HSE06 on r²SCAN+rVV10 geometries run on slab model of the orthorhombic Pbcn HfO2 (100) surface (free-standing, 6 cation layers), ε∥ = -3% (biaxial), both faces clean, (hkl) in the 4.9 × 5.7 × 5.2 Å setting (remark: not checked against measurements; it may have no barrier to the lower form; only metastable; the k-mesh can miss a band edge) finished: E_vac − E_CBM(bulk) at the surface with the higher vacuum level = 2.22 eV, electron affinity (EA) based on the bulk conduction band edge, on the side where the vacuum level is lower = 1.98 eV
r²SCAN+rVV10 run on isolated slab with 6 metal-atom layers built from bulk P21/c ZrO2 in the (001) orientation, after adsorption of 3 H2O per 27 Å² on each of the two surfaces (remark: not checked against measurements; sensitive to the arrangement of H; the k-mesh can miss a band edge) finished: electron affinity (EA) based on the bulk conduction band edge, averaged over the top and bottom surfaces = 1.97 eV
one-shot HSE06 on r²SCAN+rVV10 orbitals and geometries run on freestanding (110)-oriented rutile TiO2 (P42/mnm) film 6 cation layers thick, (2×1) slab cell, clean, 1 Mg-for-Ti substitution and 1 V_O per 38 Å² surface unit cell, dopants at the slab centre (remark: not checked against measurements; one-shot gaps come out too wide in this compound; the k-mesh can miss a band edge) finished: electron affinity χ on the side with the higher vacuum level = 4.73 eV, EA (lower-vacuum-level face) = 4.39 eV, theoretical band gap (counting any surface states) = 3.7 eV
one-shot HSE06 on r²SCAN+rVV10 orbitals and geometries run on isolated slab with 6 metal-atom layers built from bulk P21/c HfO2 in the (-111) orientation, 2 Hf of the second cation layer replaced by Dy, with 1 O vacancy, per 44 Å² cell, no adsorbates (remark: not checked against measurements; includes a move of the O vacancy to the surface; the k-mesh can miss a band edge; 4f levels left out) finished: E_vac − E_CBM at the surface near the dopants = 1.74 eV